DFT results

Q: What does WC give for rhombohedral AlTaCSi (No. 160) (at the lattice parameters of HfTaCSi)?
A: The N(E) within ~0.2 eV of EF is 0.335 states/eV per atom and the average electron speed at the Fermi level is 5.705 10⁵ m/s.

Task: estimate the revPBE result for rock-salt TaC.
Answer: N(E) within ~0.2 eV of EF 0.314 states/eV per atom and average electron speed at the Fermi level 9.638 10⁵ m/s